Q: What does DFT-LDA give for a neutral tellurium interstitial in Ag3Te [C2/m] (32-atom supercell, Te-rich conditions) (remark: doubtful: it includes the strain energy of another functional's geometry)?
A: The defect formation energy is 0.9 eV.